[B2GP-PLYP-D3(BJ)//ωB97X-D3(BJ)] gas-phase dissociation Si(vinyl)Cl3 → Si(vinyl)Cl2 + Cl (remark: not checked against measurements): BDE at 0 K = 4.68 eV
[PBE0-D3(BJ)//ωB97X-D3(BJ)] reaction CHFCl2(g) → CFCl2(g) + H(g) (remark: not checked against measurements): BDE at 0 K = 3.93 eV
[r²SCAN-D4//ωB97X-D3(BJ)] the gas-phase dissociation TaO(OH) → Ta(OH) + O (remark: not checked against measurements): BDE at 0 K = 8.53 eV
[CCSD(T)//ωB97X-D3(BJ)] the gas-phase dissociation ZnMeCl → ZnMe + Cl (remark: not checked against measurements): BDE at 0 K = 4.75 eV
[ωB97M-V//ωB97X-D3(BJ)] gas-phase dissociation MoCp2(NH2) → MoCp(NH2) + Cp (remark: not checked against measurements): BDE at 0 K = 3.52 eV
[r²SCAN-D4//ωB97X-D3(BJ)] reaction VCl3I(g) → VCl2I(g) + Cl(g) (remark: not checked against measurements): BDE at 0 K = 3.51 eV
[r²SCAN-D4//ωB97X-D3(BJ)] gas-phase dissociation MnCpF → MnF + Cp (remark: not checked against measurements): BDE at 0 K = 3.09 eV
[CCSD(T)//ωB97X-D3(BJ)] gas-phase dissociation TiCl(OMe) → Ti(OMe) + Cl (remark: not checked against measurements; a ground state's spin is unsure): BDE at 0 K = 5.45 eV